| Crystal | Symmetry | Case | Functional | Remark | ¹⁷O nuclear quadrupole coupling e²Qq/h [MHz] | Site spin magnetisation (Voronoi-cell integration) [electrons] |
|---|---|---|---|---|---|---|
| HfO2 | Pca21 | O(i)–Zr(Hf), charge +1, spin 1/2, about C1 symmetry, nucleus: O with 2 Hf at 2.04 to 2.15 Å and 1 Zr at 2.18 Å, 2.44 Å from the atom with the most spin | r²SCAN on HSE06 geometries | this charge is never the stable one; the electron may be partly the host's own | 1.07 | 0.064 |
| ZrHfO4 | Pc | W(Hf)–La(Zr), polar orthorhombic phase, Hf and Zr in alternate (001) planes, charge -1, spin 1, about C1 symmetry, nucleus: O with 1 W at 2.10 Å, 2 Zr at 2.15 to 2.32 Å and 1 Hf at 2.21 Å, 2.1 Å from the atom with the most spin | r²SCAN on HSE06 geometries | - | -1.55 | 0.059 |